DFT results

## α-cristobalite SiO2(101) with 4.9 OCH3 per nm², etch step (*O)3Si(OCH3) + HF(g) + H2O(g) → (*O)3SiF + CH3OH(g) + H2O(g) (HF replacing OCH3, with H2O as the proton's relay), 1.63 nm² cell
transition-state theory on HSE06-D3(BJ)//r²SCAN+rVV10 with a ωB97M-V cluster correction results
remark: r2SCAN+rVV10 missed its lab check on barriers
log10 of the rate constant in s⁻¹ for reaction from the adsorbed state at 25 °C: -5.0
log10 of the rate constant in s⁻¹ for reaction from the adsorbed state at 250 °C: 1.9
log10 of the rate constant in s⁻¹ for reaction from the adsorbed state at 600 °C: 5.5